hexagonal intermetallic Mg$_{3}$Y$_{3}$Au$_{2}$Ga (space group #189), neutral yttrium monovacancy, 27 atoms per supercell / r2SCAN+SOC / density of electronic states g(E) within roughly 0.4 eV on either side of the Fermi level 0.620 states/eV per atom
cubic intermetallic LaAgZn$_{2}$ (space group #225) / rMS-RPBEl / density of electronic states g(E) within roughly 0.4 eV on either side of the Fermi level 0.451 states/eV per atom
trigonal Ca$_{9}$Sn$_{3}$O$_{2}$ (calcium tin oxide) (space group #164) / HSE12 / calculated maximum gap around the Fermi energy 0.716 eV / calculated energy separation between the highest filled and lowest empty states 0.716 eV
Ca3Mg3In2Ga (space group P-62m), (10-10) surface, 6.9 Å film / r2SCAN (remark: doubtful) / density of electronic states g(E) within roughly 0.2 eV on either side of the Fermi level 0.802 states/eV per atom
monoclinic Al$_{5}$As$_{2}$P$_{3}$(010) surface (space group #8), slab thickness = 7.8 Å / PBEsol+D3(BJ) / electron affinity 4.37 eV
monoclinic Hf$_{2}$S$_{4}$Se$_{2}$Zr (space group #5), nanosheet, 3-layer stack / rVV10 / energy of cleavage 0.39 J/m2
InSbSe3, neutral Sb vacancy in a sheet, 20-atom cell, from the pure elements / PET-OMat-S (machine-learned potential) / formation enthalpy 2.06 eV
orthorhombic SrCaPd$_{2}$P$_{2}$ (strontium calcium palladium phosphide) (space group #25) / HSE06 (remark: doubtful: the cell's symmetry or starting geometry may have kept it from a lower structure) / heat of formation -1.11 eV per atom
Mg2ZnV2O8 (space group C2/m) / HSE06 / volume 11.0 Å^3/atom
Mn2GaGe (space group I4mm), (100) surface, 4.1 Å film / PBEsol (remark: doubtful) / density of electronic states g(E) within roughly 0.2 eV on either side of the Fermi level 0.631 states/eV per atom / spin polarization near E$_{F}$ -23.10 % / maximum atom-resolved spin moment 3.389 μ_B
rhombohedral Ba$_{4}$HfO$_{6}$ (barium hafnium oxide) (space group #167), lanthanum substituting for barium (6-fold site), 1 in every 16 substituted / DD-RSH-CAM / maximum atom-resolved spin moment 0.076 μ_B
Hf3VFe8 (space group R3m), neutral V-on-Hf antisite (next to 12 Fe, 1 Hf and 3 V), 36-atom cell, from the pure elements / r2SCAN (remark: doubtful) / formation enthalpy 1.36 eV
LaAg4Al2 (space group I4/mmm), (100) surface, 3.5 Å film / r2SCAN (remark: doubtful) / work function φ 4.25 eV
cubic intermetallic Nb$_{3}$Ir (space group #223), lutetium substituting for niobium, 1 in every 24 substituted / r2SCAN+SOC / density of electronic states g(E) within roughly 0.4 eV on either side of the Fermi level 0.642 states/eV per atom
monoclinic In$_{3}$AlSe$_{6}$ (indium aluminum selenide) (space group #8), phosphorus substituting for selenium (site 2 of 6), 1 in every 18 substituted / MS-PBEl / calculated maximum gap around the Fermi energy 0.336 eV / calculated energy separation between the highest filled and lowest empty states 0.336 eV
trigonal intermetallic Ta$_{2}$W (space group #164) / PBEsol / density of electronic states g(E) within roughly 0.2 eV on either side of the Fermi level 0.955 states/eV per atom / Fermi-surface average of v$_{F}$ 4.855 10⁵ m/s
orthorhombic CuO$_{3}$Si (space group #51), platinum substituting for copper, 1 in every 6 substituted / rVV10 (remark: not the ground state) / net spin magnetization integrated over the cell 5 μ_B / maximum atom-resolved spin moment 0.662 μ_B
Ag4Al (space group I4/m) / LDA (remark: doubtful: it includes the strain energy of another functional's geometry) / heat of formation -0.08 eV per atom
tetragonal CsKNa$_{2}$Te$_{2}$ (cesium potassium sodium telluride) (space group #99), neutral cesium monovacancy, vs. pure elements, 24 atoms/cell / MACE-MPA-0 (machine-learned potential) / formation enthalpy 1.87 eV
tetragonal La$_{5}$SiTe$_{4}$(100) surface (space group #87), slab thickness = 10.0 Å / r2SCAN+SOC (remark: doubtful) / density of electronic states g(E) within roughly 0.2 eV on either side of the Fermi level 0.498 states/eV per atom
orthorhombic Au$_{2}$Sn$_{2}$Sb (gold tin antimonide) (space group #36), silicon substituting for tin (next to 3 Au and 1 Sb), 1 in every 12 substituted / r2SCAN+rVV10 (remark: doubtful: it includes the strain energy of another functional's geometry) / substitution energy 0.46 eV
Zn3SbI3 (space group Pm), neutral Zn interstitial, 28-atom cell / RS-DDH / calculated maximum gap around the Fermi energy 2.325 eV / calculated energy separation between the highest filled and lowest empty states 2.325 eV
intermetallic PtAg, (10$\bar{1}$1)-cut slab, approximately 9 Å in thickness, {20-21}-oriented in the parent hexagonal frame, gold in place of the outermost silver / BEEF-vdW / work function φ 5.30 eV
tetragonal intermetallic Nb$_{14}$MoRh (space group #123), tungsten substituting for niobium (site 1 of 5), 1 in every 28 substituted / HSE06 / density of electronic states g(E) within roughly 0.4 eV on either side of the Fermi level 0.841 states/eV per atom